First-principles data

HSE run on wurtzite zinc selenide [P63mc], Si(Se), 1 of 18 replaced finished: calculated widest DOS gap near the Fermi level EF = 0.872 eV, calculated electronic gap between occupied and empty levels = 0.769 eV, total spin magnetic moment of the cell = 2 Bohr magnetons, highest spin magnetic moment among all atomic sites = 0.383 Bohr magnetons [experimental value: undoped ZnSe (wurtzite, P63mc): band gap = 2.8 eV (300 K, direct)]
TM run on La2W3O12 [C2/c], Bi substituting for W (4-fold site), 1 in 6 finished: calculated widest DOS gap near the Fermi level EF = 1.871 eV, calculated electronic gap between occupied and empty levels = 0.000 eV